{"formula": "GaN–a-Sr₀.₈Mg₀.₂O interface", "xc": "r2SCAN with hybrid band edges", "remark": "a learned potential made the glass", "valence-band offset ΔEv (barrier for holes from GaN into Sr0.8Mg0.2O) [eV]": 0.226}
{"formula": "ReSi₃ deposited on a-HfO₂", "xc": "r2SCAN with HSE06 band edges", "remark": "a learned potential made the glass; doubtful", "p-type Schottky barrier [eV]": 4.12}
{"formula": "Mo(110)–ML BiOCl interface", "xc": "r2SCAN+rVV10 with HSE06 band edges", "remark": "the sheet didn't stay whole; this method failed a lab check: a barrier's change between two contacts, against spectra", "p-type Schottky barrier [eV]": 3.68}
{"formula": "Sc(0001)–ML BiOCl interface", "xc": "r2SCAN+rVV10 with HSE06 band edges", "remark": "the sheet didn't stay whole; this method failed a lab check: a barrier's change between two contacts, against spectra", "p-type Schottky barrier [eV]": 3.35}
{"formula": "Os₃Lu deposited on a-SiO₂", "xc": "r2SCAN with HSE06 band edges", "remark": "a learned potential made the glass; doubtful", "p-type Schottky barrier [eV]": 5.56}
{"formula": "face-centered cubic Al(111)/rhombohedral Ge₄As₂Te₇(0001)", "xc": "r2SCAN+rVV10 with HSE06 band edges", "remark": "this method failed a lab check: a barrier's change between two metals on one substrate", "p-type Schottky barrier [eV]": 0.107}
{"formula": "IrTa deposited on a-HfO₂", "xc": "r2SCAN with HSE06 band edges", "remark": "a learned potential made the glass; doubtful", "p-type Schottky barrier [eV]": 3.89}
{"formula": "Ti deposited on a-SiO₂", "xc": "r2SCAN with HSE06 band edges", "remark": "a learned potential made the glass; doubtful", "p-type Schottky barrier [eV]": 5.50}
{"formula": "Cr deposited on a-SiO₂", "xc": "r2SCAN with HSE06 band edges", "remark": "a learned potential made the glass; doubtful", "p-type Schottky barrier [eV]": 5.18}
{"formula": "amorphous Mg2Y2O5 on 4H-SiC", "xc": "r2SCAN with hybrid band edges", "remark": "a learned potential made the glass", "valence-band offset ΔEv (barrier for holes from 4H-SiC into Mg₂Y₂O₅) [eV]": 2.53}
{"formula": "tetragonal YSi₂(001)/cubic PbTe(100)", "xc": "r2SCAN+rVV10 with HSE06 band edges", "remark": "this method failed a lab check: a barrier's change between two metals on one substrate", "p-type Schottky barrier [eV]": 0.374}
{"formula": "CoSi deposited on a-ZrO₂", "xc": "r2SCAN with HSE06 band edges", "remark": "a learned potential made the glass; doubtful", "p-type Schottky barrier [eV]": 3.80}